DFT results

C$_{13}$H$_{13}$Br$_3$O$_3$ in P$\bar{1}$ was studied in r2SCAN+rVV10, where its average Bader charge of C equals 0.23 e, its average Bader charge of H equals 0.06 e, its average Bader charge of O equals -1.14 e and its average Bader charge of Br equals -0.10 e.
Zr$_4$FeSi in P4/mcc was studied in r²SCAN, where its average Bader charge of Zr equals 0.79 e, its average Bader charge of Fe equals -1.49 e and its average Bader charge of Si equals -1.66 e.
BaY$_2$Si$_3$O$_{10}$ in P2$_1$/m was studied in r²SCAN, where its average Bader charge of Ba equals 1.67 e, its average Bader charge of Y equals 2.30 e, its average Bader charge of Si equals 3.32 e and its average Bader charge of O equals -1.62 e.
Within r²SCAN, Y$_3$Pd$_2$Si$_3$ in Cmcm is found to have an average Bader charge of Y of 1.69 e, an average Bader charge of Pd of -1.19 e and an average Bader charge of Si of -0.89 e.
Within r²SCAN, MgCoSn4 in P4/mmm is found to have an average Bader charge of Mg of 1.50 e, an average Bader charge of Co of -0.45 e and an average Bader charge of Sn of -0.26 e.
Within r²SCAN, La$_4$Mg$_3$Al in P4/mmm is found to have an average Bader charge of La of 0.77 e, an average Bader charge of Mg of -0.56 e and an average Bader charge of Al of -1.42 e.
SrY2Ni4Ga2 in C2/m was studied in r²SCAN, where its average Bader charge of Sr equals 1.29 e, its average Bader charge of Y equals 1.56 e, its average Bader charge of Ni equals -0.87 e and its average Bader charge of Ga equals -0.45 e.
Within r²SCAN, Mg$_2$NiGe in P6$_3$/mmc is found to have an average Bader charge of Mg of 1.51 e, an average Bader charge of Ni of -1.87 e and an average Bader charge of Ge of -1.15 e.
Within r²SCAN, NiMo$_6$Te$_8$ in P1 is found to have an average Bader charge of Ni of -0.01 e, an average Bader charge of Mo of 0.57 e and an average Bader charge of Te of -0.43 e.
La$_2$Rh$_4$In$_3$ in Cmce was studied in r²SCAN, where its average Bader charge of La equals 1.41 e, its average Bader charge of Rh equals -0.90 e and its average Bader charge of In equals 0.26 e.
Ca$_3$Ni$_4$Ga$_4$ in I$\bar{4}$3m was studied in r²SCAN, where its average Bader charge of Ca equals 1.36 e, its average Bader charge of Ni equals -0.63 e and its average Bader charge of Ga equals -0.39 e.
Within r²SCAN, YNi$_4$Zn$_2$ in I4/mmm is found to have an average Bader charge of Y of 1.66 e, an average Bader charge of Ni of -0.45 e and an average Bader charge of Zn of 0.07 e.
Sc$_3$HfZr$_4$ in Pmm2 was studied in r²SCAN, where its average Bader charge of Sc equals 0.93 e, its average Bader charge of Hf equals -1.40 e and its average Bader charge of Zr equals -0.35 e.
La4CeTh3N8 in R-3m was studied in r²SCAN, where its average Bader charge of La equals 1.63 e, its average Bader charge of Ce equals 1.77 e, its average Bader charge of Th equals 2.21 e and its average Bader charge of N equals -1.86 e.
AsP in P2/m was studied in r2SCAN+rVV10, where its average Bader charge of As equals 0.13 e and its average Bader charge of P equals -0.13 e.
Within r²SCAN, Ti$_2$IrPdAl$_2$ in P$\bar{6}$m2 is found to have an average Bader charge of Ti of 1.23 e, an average Bader charge of Ir of -3.43 e, an average Bader charge of Pd of -2.19 e and an average Bader charge of Al of 1.58 e.
Within r²SCAN, ZrMo in P4/nmm is found to have an average Bader charge of Zr of 0.64 e and an average Bader charge of Mo of -0.61 e.
Li$_2$CeMnCl$_8$ in P2/m was studied in r2SCAN+U+rVV10, where its average Bader charge of Li equals 0.91 e, its average Bader charge of Ce equals 2.20 e, its average Bader charge of Mn equals 1.45 e and its average Bader charge of Cl equals -0.69 e.
Within r²SCAN, Sr$_2$Au$_5$Ge$_3$ in Ibam is found to have an average Bader charge of Sr of 1.47 e, an average Bader charge of Au of -0.69 e and an average Bader charge of Ge of 0.18 e.
Within r2SCAN+rVV10, C8H6AgN3O2 in P2_1/c, #14 is found to have an average Bader charge of Ag of 0.65 e, an average Bader charge of C of 0.36 e, an average Bader charge of O of -1.25 e, an average Bader charge of N of -0.53 e and an average Bader charge of H of 0.10 e.
LaPdAuSn$_2$ in P2$_1$/m was studied in r²SCAN, where its average Bader charge of La equals 1.62 e, its average Bader charge of Pd equals -0.84 e, its average Bader charge of Au equals -1.20 e and its average Bader charge of Sn equals 0.21 e.
Within r²SCAN, Zr6GeAs3P2 in C2/m is found to have an average Bader charge of Zr of 1.68 e, an average Bader charge of Ge of -1.62 e, an average Bader charge of As of -1.57 e and an average Bader charge of P of -1.88 e.
Within r²SCAN, CaPt$_3$P in P4/nmm is found to have an average Bader charge of Ca of 1.47 e, an average Bader charge of Pt of -0.51 e and an average Bader charge of P of 0.05 e.
Within r2SCAN+U, CuMnVO4 in Cmcm is found to have an average Bader charge of Cu of 0.82 e, an average Bader charge of Mn of 1.62 e, an average Bader charge of V of 2.22 e and an average Bader charge of O of -1.16 e.
rock-salt CsH in Fm-3m was studied in r2SCAN+rVV10, where its average Bader charge of Cs equals 0.76 e and its average Bader charge of H equals -0.76 e.
Within r²SCAN, MgRh$_3$Al$_2$ in P4/mmm is found to have an average Bader charge of Mg of 1.59 e, an average Bader charge of Rh of -1.91 e and an average Bader charge of Al of 2.06 e.
Within r2SCAN+rVV10, La$_6$Ge$_2$PS$_3$ in C2/m is found to have an average Bader charge of La of 1.63 e, an average Bader charge of Ge of -1.82 e, an average Bader charge of P of -1.79 e and an average Bader charge of S of -1.45 e.
Within r²SCAN, Ba$_2$Pd$_{17}$ in R$\bar{3}$m is found to have an average Bader charge of Ba of 1.31 e and an average Bader charge of Pd of -0.15 e.
Within r²SCAN, TiPt$_9$In$_2$ in P4/mmm is found to have an average Bader charge of Ti of 1.71 e, an average Bader charge of Pt of -0.44 e and an average Bader charge of In of 1.12 e.
Tb$_2$AuAl$_6$Si$_4$ in R$\bar{3}$m was studied in r²SCAN, where its average Bader charge of Tb equals 1.52 e, its average Bader charge of Au equals -4.01 e, its average Bader charge of Al equals 1.86 e and its average Bader charge of Si equals -2.55 e.
Ba3PtAu2 in Cmmm was studied in r²SCAN, where its average Bader charge of Ba equals 1.24 e, its average Bader charge of Pt equals -1.46 e and its average Bader charge of Au equals -1.13 e.
ZnSnF$_6$ (zinc hexafluorostannate) in R$\bar{3}$ was studied in r²SCAN, where its average Bader charge of Zn equals 1.57 e, its average Bader charge of Sn equals 2.87 e and its average Bader charge of F equals -0.74 e.